Ti5NbC3 (space group C2/m) | r2SCAN with HSE06's edges | Schottky barrier for electrons against GaN(10−10) by r2SCAN with HSE06's edges 1.56 eV | Schottky barrier for holes against GaN(10−10) by r2SCAN with HSE06's edges 1.64 eV
Sc2MgGa2 (space group P4/mbm) | r2SCAN with HSE06's edges | Schottky barrier for electrons against GaN(10−10) by r2SCAN with HSE06's edges 1.03 eV | Schottky barrier for holes against GaN(10−10) by r2SCAN with HSE06's edges 2.17 eV